Simulation summary

Calculations on the recoil ejection of N from the surface of bare AlN(10-10) surface (N atom 0.84 Å below the topmost atom, with 4 N-Al bonds to the surface, recoil along the outward surface normal, 0.93 nm² cell, 0 K) with r2SCAN molecular dynamics (remark: not checked against measurements) yield an outward kinetic energy left to the N once it has escaped (estimated after a recoil of 12.51 eV) of 0.23 eV and an outward kinetic energy left to the N once it has escaped (estimated after a recoil of 14.52 eV) of 2.85 eV.